Formula	System	Functional	Result
NiTe	sheet, two layers, parallel, Te over Ni	r2SCAN	density of states N(E) averaged over approximately EF ± 0.2 eV 0.741 states/eV per atom
AsCo2Te2	2D sheet, bilayer, 180° twist, Te on top of Co	HISS+SOC	density of states N(E) averaged over approximately EF ± 0.2 eV 0.153 states/eV per atom
CoSe	2D sheet, two monolayers stacked with a 180° twist, selenium above selenium	optB86b-vdW	density of states N(E) averaged over approximately EF ± 0.2 eV 0.981 states/eV per atom
Se2Ta	2D sheet, bilayer, parallel stacking, Se above subsurface Se	rVV10	density of states N(E) averaged over approximately EF ± 0.2 eV 0.598 states/eV per atom; bilayer E_bind per unit area 0.469 J/m2